First-principles data

compound & space group & case & functional & remark & result \\
\hline
the aqueous oxidation of the Si-Si bond of Si(OH)3-Si(SiH3)(GeH3)2 (a cluster model of SiGe) by H2O2 & - & 3 further explicit waters, etchant at 1 mol/L, multistep oxidation & ωB97M-V/SMD//B3LYP-D4 & this method missed its lab check & Gibbs energy of the reactant complex relative to the separated reactants (25 °C) 13.2 kJ/mol; Gibbs energy of the first transition state relative to the separated reactants (Si-O forms and H transfer, 25 °C) 69.6 kJ/mol; Gibbs energy of the intermediate relative to the separated reactants (adduct, 25 °C) 69.6 kJ/mol; Gibbs energy of the second transition state relative to the separated reactants (Si-O forms, Si-Si breaks, O-O breaks and 2 H transfers, 25 °C) 95.4 kJ/mol; Gibbs energy of the product complex relative to the separated reactants (25 °C) -505.9 kJ/mol \\
amorphous ZrF4 & - & reaction ZrI* + 3 F* → Zr vacancy + ZrF3I(g) at a top Zr atom (originally bonded to 6 F), 1.39 nm² cell & HSE06-D3(BJ)//r2SCAN+rVV10 & not checked against measurements; one site of one small amorphous model & desorption energy of the etch product 2.73 eV \\
a 4-atom Ni cluster on TiN(111), with a full layer of F in the places of the next N & - & unreacted with the surface & r2SCAN+rVV10 & this method missed its lab check; rests on an intact structure that is metastable against reacting with the surface; an idealized termination; the flat form isn't level & energy of the heaped or upright form less the flat-lying form -0.75 eV \\
wurtzite ZnO(10-10) face after fluorination to 11.9 F atoms per nm² & - & surface Zn atom (bonded to O and 2 F, and to O of the adsorbate; 0.9 Å below the adsorbate-free surface's top heavy atom) beside intact adsorbed MeOH, adsorbed at an areal density of 0.75/nm² & PBEsol ΔSCF on r2SCAN+rVV10 geometries & its lab check passed, but had no case like this; the surface is metastable, as it has a lower form; its calibration, in a metal, may not carry over & core-level Zn 2p3/2 binding energy (from the vacuum level of the adsorbate-free surface, calibrated to one measured line) 1027.67 eV \\
the reactant complex of the gas-phase oxidative addition IrCp + CH3OH → IrH(CH3O)Cp & - & triplet & ωB97M-V//ωB97X-D3(BJ) & not checked against measurements; strong spin-orbit coupling is left out & enthalpy at 298 K relative to the separated reactants -106.6 kJ/mol \\
hexagonal lanthanum sesquioxide & - & Sn on the La site (Sn_La), spin-polarized, total moment 0 μB at charge state -1 and 1 μB at charge state -2, not the lowest-energy structure but a metastable one at charge state -1 & r²SCAN & one charge is never the lowest (negative U); one charge would lose its carrier to a band; the host also self-traps holes; such energies were too low in their lab check & vertical emission energy if radiative (hole capture at charge -2) 2.49 eV \\
hafnon (hafnium(IV) silicate) & - & Y-P pair (Y_Hf–P_Si), charge +1, spin 1/2, about Cs symmetry, nucleus: Si with 4 O at 1.59 to 1.69 Å, 1.69 Å from the atom with the most spin & DD-PBE0 on HSE06 geometries & the isotropic part lacks core polarization & isotropic ²⁹Si hyperfine coupling a 27.9 MHz; axial ²⁹Si hyperfine coupling b (A∥ = a + 2b) 1.08 MHz \\
the reaction Ni(CH2CHCH2)(Cp)* → Ni(cyclo[CCHCHCHCH])(CH2CHCH2)* + H* on Ni-terminated δ-Ni2Si(100) (axes b < a < c) precovered with 4.8 I per nm² & - & 1.05 nm² cell & RPBE//rev-vdW-DF2 & the layer rearranges into a higher form than its reference, and a lower one may exist; the reactant is unbound in this method, so this means little & activation barrier from the adsorbed reactant 2.93 eV \\
gas-phase reaction Al(CH3)(OH)2 + H2O → Al(OH)3 + CH4 & - & - & ωB97X-D3(BJ) & - & Al-C distance (reacting bond in the first reactant) 1.94 Å; Al-C Mayer bond order (reacting bond in the first reactant) 1.10; Hirshfeld charge on the Al in the first reactant 0.66 e; H-O distance (reacting bond in the second reactant) 0.96 Å; H-O Mayer bond order (reacting bond in the second reactant) 1.00 \\
second TS in the aqueous Zr-O bond-breaking reaction between H3PO4 and the ZrF3-OZr(OH)3 cluster model of ZrO2 & - & 3 further explicit waters, etchant at 1 mol/L, a path on which the metal first binds the new group; at this point: H transfer & ωB97M-V/SMD//B3LYP-D4 & - & Zr-O Wiberg bond order (bond to the leaving group) 0.50; intrinsic atomic orbital charge on the central Zr 1.87 e; intrinsic atomic orbital charge on the leaving O -0.84 e \\
silicon carbodiimide nitride & No. 41 & Cd on the Si site (Cd_Si), growth conditions Δμ_Cd = -0.08 eV and Δμ_Si = -2.98 eV, measured from the elemental solids or gases & r2SCAN with HSE06 band edges & the host itself is unstable; the chemical potentials are unsure; not converged with the cell's size; not checked against measurements & formation energy with Fermi level at valence band top (charge -2) 8.02 eV; formation energy with Fermi level in mid gap 2.25 eV \\
metallic silver & No. 225 & substitutional In-Mn pair (both on Ag sites), 108-site cell, d_pair = 2.97 Å, site-to-site distance 2.90 Å, 4 host neighbors in common & r²SCAN & - & shortest Mn-Ag distance 2.85 Å; displacement of Mn off the lattice site 0.05 Å \\
atomic O on CH2CHCH2-precovered Mo(321) (2.7 CH2CHCH2/nm²) & - & in-plane cell area 1.11 nm² & rev-vdW-DF2 & - & net Bader charge on the adsorbate -1.07 e; work function change on adsorption 0.05 eV; highest harmonic wavenumber of the adsorbate 490 cm-1 \\
the reaction Rh(EtCp)(cod)* + O* → Rh(EtCp)* + cyclo[CH(O)CH2CH2CHCHCH2CH2CH]* on Rh(211) precovered with 7.9 O per nm² & - & 1.78 nm² cell, cod: 1,5-cyclooctadiene & harmonic transition-state theory on RPBE//rev-vdW-DF2 & the layer rearranges into a higher form than its reference, and a lower one may exist; the barrier may be too high, as the path starts above the reactants' lowest state; only an estimate, as no saddle converged; may be too fast, as any rise to the separated fragments isn't counted & log10 of the forward rate constant in s⁻¹ (200 °C, per site at unit coverages) -12.7; log10 of the forward rate constant in s⁻¹ (300 °C, per site at unit coverages) -8.0; log10 of the forward rate constant in s⁻¹ (400 °C, per site at unit coverages) -4.7 \\
Rh(CH2CHCH2)(CO)2* → Rh(CH2CHCH2)(CO)* + CO* on the (110) face of RhAl, Al/Rh-terminated, with 2.0 CH3CH(CH2)CH3 nm⁻² preadsorbed & - & in-plane cell area 1.01 nm² & rev-vdW-DF2 & the layer rearranges into a higher form than its reference, and a lower one may exist & Rh-C distance in the transition state (breaking bond) 2.60 Å; magnitude of the transition state's imaginary frequency (rigid slab) 81 cm-1; net Bader charge on the adsorbate in the transition state -0.77 e; zero-point correction to the forward barrier 0.00 eV \\
Si(111), with one H on each top Si atom & - & etch step (*Si)3SiCl + HF(g) → (*Si)2SiClF + *SiH (HF breaking the Si-Si back bond), 1.15 nm² cell & HSE06-D3(BJ)//r2SCAN+rVV10 & r2SCAN+rVV10 missed its lab check on barriers; other bonds change too & activation barrier (from the adsorbed state) 2.24 eV; transition-state energy (relative to the separated reactants) 2.02 eV; reverse barrier 2.08 eV \\